Formula & Case & Method & Remark & Sb 3d core-level binding energy shift relative to substitutional Sb on the Ge site in charge state +1 [eV] \\
\hline
argutite (GeO$_{2}$) & Sb$_\text{Ge}$-As$_\text{Ge}$, charge 0, atom: Sb with 6 O at 1.91 to 1.97 Å, part of the defect & PBEsol ΔSCF on r2SCAN geometries & such values missed their lab check, which had only other elements & -0.69 \\